r²SCAN predicts that Rh$_2$Mg in Cm, #8 has a minimum Mg–Rh interatomic distance of 2.62 Å. HSE06 predicts that ZnEuSbF in P4/nmm, #129 has a calculated min. direct gap of 0.54 eV. r²SCAN predicts that PtTi$_2$ScN in I4/mcm, #140 has a V$_{zz}$ at the Sc nucleus of -4.54 ×10²¹ V/m², a Sc quadrupolar asymmetry parameter η$_Q$ of 0.00, a magnitude of the Sc quadrupole coupling constant of 24.2 MHz, a max. NQR freq. (Sc) of 5.18 MHz, a V$_{zz}$ at the Ti nucleus of -5.66 ×10²¹ V/m² and a Ti quadrupolar asymmetry parameter η$_Q$ of 0.92. r²SCAN predicts that Sr$_6$HoScB$_6$O$_{18}$ in R-3, #148 has an O 2p PDOS per atom integrated over occupied states of 5.1 and an oxygen 2p band centre (filled states only, valence band top at zero) of -2.34 eV.